Simulation summary

[DFT-PBEsol] Zr₄Ta₄Rh in I4/mmm, #139: near-Fermi-level density of states (DOS, window half-width ≈ 0.4 eV) = 1.234 states/eV per atom, energy of mixing ΔE_mix (reference states: Zr₈Rh and Ta₈Rh, both in space group I4/mmm) = 159.1 meV atom⁻¹
[DFT-r2SCAN] Sr₂CuO₃ in Immm, #71, Si_Cu center, 1 in 5: near-Fermi-level density of states (DOS, window half-width ≈ 0.4 eV) = 0.138 states/eV per atom
[DFT-r2SCAN] La₂PdCu₃Ge₄ in P-4m2, #115: near-Fermi-level density of states (DOS, window half-width ≈ 0.4 eV) = 0.406 states/eV per atom
[rMS-RPBEl] La6TaO12 in R-3, neutral H interstitial, 38-atom cell: near-Fermi-level density of states (DOS, window half-width ≈ 0.4 eV) = 0.731 states/eV per atom
[DFT-HSE06] CuAl₇ in P1, #1: near-Fermi-level density of states (DOS, window half-width ≈ 0.4 eV) = 0.299 states/eV per atom
[optB88-vdW] HfSnPt₂Se₈ in C2/m, #12, neutral V_Se center (site 1 of 4), 24-atom cell: near-Fermi-level density of states (DOS, window half-width ≈ 0.4 eV) = 0.332 states/eV per atom
[r2SCAN+rVV10] LuCo₃B₂ in P6/mmm, #191: near-Fermi-level density of states (DOS, window half-width ≈ 0.4 eV) = 0.561 states/eV per atom
[DFT-r2SCAN] La₃TiAlS₇ in P6₃, #173: near-Fermi-level density of states (DOS, window half-width ≈ 0.4 eV) = 0.221 states/eV per atom, spin polarisation near the Fermi level = 96.29 %, max. atomic spin moment ms = 1.312 Bohr magnetons
[DFT-PBEsol] Au₁₄ZnIn in P4/mmm, #123: near-Fermi-level density of states (DOS, window half-width ≈ 0.4 eV) = 0.319 states/eV per atom
[HISS] Zr₃Mn₂Au in P4/mmm, #123, neutral V_Zr center (14-fold site), 24-atom cell: near-Fermi-level density of states (DOS, window half-width ≈ 0.4 eV) = 0.636 states/eV per atom, spin polarisation near the Fermi level = -29.85 %, total spin magnetic moment of the cell = 23.29 Bohr magnetons, max. atomic spin moment ms = 4.087 Bohr magnetons
[DFT-r2SCAN] Ba2LaIrO6 in R-3: near-Fermi-level density of states (DOS, window half-width ≈ 0.4 eV) = 0.297 states/eV per atom, spin polarisation near the Fermi level = -92.73 %, max. atomic spin moment ms = 1.003 Bohr magnetons
[r2SCAN+rVV10] PdAu₃In₃Sn₃ in P3m1, #156, neutral Pd_Sn center (6-fold site), 30-atom cell (remark: doubtful): near-Fermi-level density of states (DOS, window half-width ≈ 0.4 eV) = 0.357 states/eV per atom
[DFT-PBEsol] Lu5Sn3O in Fmmm, N substituting for O, 1 in 4: near-Fermi-level density of states (DOS, window half-width ≈ 0.4 eV) = 0.570 states/eV per atom
[DFT-PBEsol] Y₆FeIn₂ in P-62m, #189, Ga_In center, 1 in 6 (remark: doubtful: this method may have relaxed the cell to another structure than the given one): near-Fermi-level density of states (DOS, window half-width ≈ 0.4 eV) = 1.148 states/eV per atom, total spin magnetic moment of the cell = 0.000 Bohr magnetons, max. atomic spin moment ms = 0.000 Bohr magnetons
[r2SCAN+SOC] PdNiGe in P4/nmm, #129: near-Fermi-level density of states (DOS, window half-width ≈ 0.4 eV) = 0.209 states/eV per atom
[DFT-HSE06] Ba₃NiO₅ in I4/mcm, #140, F_O center (next to 6 Ba), 1 in 20: near-Fermi-level density of states (DOS, window half-width ≈ 0.4 eV) = 0.147 states/eV per atom, spin polarisation near the Fermi level = -85.82 %, total spin magnetic moment of the cell = 15 Bohr magnetons, max. atomic spin moment ms = 2.057 Bohr magnetons